With DD-r2SCAN, we obtain for the Ga<sub>Si</sub> defect in alpha-quartz silica (most stable configuration of each charge state) (remark: the supercell may bias an open shell's anisotropy; not checked against measurements) a slope of the formation energy with tensile biaxial strain in the (001) plane (charge +1, Fermi level at the valence band top) of -34 meV/%, a slope of the formation energy with tensile strain under uniaxial stress along [100] (charge +1, Fermi level at the valence band top, minimum over orientations) of -27 meV/% and a slope of the formation energy with tensile strain under uniaxial stress along [100] (charge +1, Fermi level at the valence band top, maximum over orientations) of 2 meV/%.

With DD-r2SCAN, we obtain for the Ru<sub>i</sub> defect in alpha-aluminum oxide (most stable configuration of each charge state) (remark: the supercell may bias an open shell's anisotropy; not checked against measurements) a slope of the formation energy with tensile biaxial strain in the (001) plane (charge +1, Fermi level at the valence band top) of -277 meV/%, a slope of the formation energy with tensile strain under uniaxial stress along [100] (charge +1, Fermi level at the valence band top, minimum over orientations) of -121 meV/% and a slope of the formation energy with tensile strain under uniaxial stress along [100] (charge +1, Fermi level at the valence band top, maximum over orientations) of -80 meV/%.